DFT results

crystal  symmetry  case  method  result  measured
ZnLi4Hf  F-43m, #216  -  SCAN  mean density of states in a window of roughly ±0.2 eV centred on EF 0.343 states/eV per atom  -
CsAgF6  R-3  -  RS-DDH  computed minimum direct band gap 6.144 eV  -
SnCo2Ce2GeH2  P4mm, #99  -  DFT-PBEsol  volume 15.0 Å³/atom  -
Ga2Pd9Hf  P4/mmm, #123  -  SCAN  computed energy band gap 0.00 eV  -
Au2CdGeS4  Pmn21  -  PET-MAD-S 1.6 (machine-learned potential)  enthalpy of formation -0.33 eV per atom  -
Ag8Au  I4/mmm, #139  +1.5% biaxial strain parallel to (001)  OFR2  mean density of states in a window of roughly ±0.2 eV centred on EF 0.264 states/eV per atom  -
Ga5ScB2N8  P3m1, #156  -  PET-OMat-S (machine-learned potential)  volume 10.7 Å³/atom  -
Ga5InN3As3  Pmm2, #25  -  SevenNet-0 (machine-learned potential)  enthalpy of formation -0.11 eV per atom  -
In8PAs4Sb3  R3m, #160  -  DFT-HSE06  computed energy band gap 0.00 eV  -
Ba4Se3  R-3m  -  rev-vdW-DF2  lowest zone-center optical phonon frequency (negative if imaginary) 33.51 cm⁻¹  -
NaKRbP  P6_3mc, #186  -  PET-MAD-S 1.6 (machine-learned potential)  elastic stiffness constant C44 10.80 GPa; ν_VRH 0.235; longitudinal wave velocity of the polycrystalline aggregate 3.597 km/s; aggregate shear-wave velocity VS 2.117 km/s; θD from elastic constants 218.9 K  -
TiMoSe2Te2  P3m1, #156  P = 1.5 GPa  rev-vdW-DF2  mean density of states in a window of roughly ±0.2 eV centred on EF 0.437 states/eV per atom  -
TiK2N2  P-3m1, #164  -  DFT-r2SCAN  mean density of states in a window of roughly ±0.2 eV centred on EF 0.456 states/eV per atom; elastic stiffness constant C11 145.1 GPa; elastic stiffness constant C12 43.99 GPa; elastic stiffness constant C13 2.83 GPa; elastic stiffness constant C33 36.87 GPa; elastic stiffness constant C44 -0.11 GPa  -
ZnCd2S3  P3m1, #156  -  Stillinger-Weber (force field)  Voigt–Reuss–Hill shear modulus 39.65 GPa; E_VRH 100.9 GPa; elastic stiffness constant C11 133.7 GPa; elastic stiffness constant C12 45.51 GPa; elastic stiffness constant C13 43.09 GPa; elastic stiffness constant C33 132.6 GPa  -
CoIr3  Pm-3m  +1.2% biaxial strain in the (001) plane  SCAN+rVV10  mean density of states in a window of roughly ±0.2 eV centred on EF 1.258 states/eV per atom; Fermi velocity averaged over the Fermi surface 4.340 10⁵ m/s; strain energy 8.376 meV/atom; mean in-plane stress σ∥ (positive = tensile) 8.144 GPa  -
VPt3  Pm-3m  at 1.5 GPa  DFT-PBEsol  net magnetization 0.31 μB/atom  VPt3 (Cu3Au type, Pm-3m) at ambient pressure: saturation moment per atom 0.0253 μB (atomically ordered)